rev-vdW-DF2 predicts that (benzene)(1,3-cyclohexadiene)ruthenium adsorbed on TiN(111), with a full layer of O in the places of the next N (coverage 1.08 per nm², intact) (remark: an idealized termination; a bond of the surface opens) has a shortest Ru(adsorbate)-Ti(surface) bond length of 2.81 Å.